Simulation summary

With SOGGA11, we obtain for Fe substituting for Be in BeO (space group P42/mnm) (1 in 16) a net spin moment of the cell of 4 μB, a largest spin moment on one atom of 3.440 μB and a median energy of the optical transitions of 12.90 eV.

With r2SCAN+SOC, we obtain for a (001)-oriented Au2Ag3Zn6 surface (space group C2/m) (d_slab = 10.0 Å) a work function of 4.5 eV.

Calculations on Mg substituting for In (site 1 of 2) in MnPt12In3 (space group P4/mmm) (1 in 6) with PBEsol yield a density of states within about 0.4 eV of the Fermi level of 0.713 states/eV per atom, a spin polarisation near the Fermi level of 13.63 %, a net spin moment of the cell of 7.717 μB and a largest spin moment on one atom of 3.669 μB.

Calculations on a (11-20)-oriented La2RuAlO6 surface (space group R-3) (d_slab = 8.3 Å) with PBEsol yield a work function of 4.3 eV.

With HSE03, we obtain for a neutral Ti-on-Ir antisite in TiIr2In (space group P4/mmm) (calculated in a cell of 32 atoms) a density of states within about 0.4 eV of the Fermi level of 0.367 states/eV per atom.

With r2SCAN, we obtain for the neutral P self-interstitial in In5AlP3As3 (space group P1) (24-atom host supercell, chemical potentials taken from the elemental phases) a formation energy of 2.5 eV.

Calculations on a Bi atom occupying a Te lattice site in Ag3VTe4 (space group P-43m) (doped with 25% bismuth) with PBEsol+DMFT yield a largest lasting moment of a d shell in the paramagnet of 0.303 μB and a largest instantaneous moment of a d shell of 1.934 μB.

Calculations on a (010)-oriented GaAl2As3 surface (space group Cmc2_1) (d_slab = 10.4 Å) with PBEsol yield an ionization potential of 5.2 eV.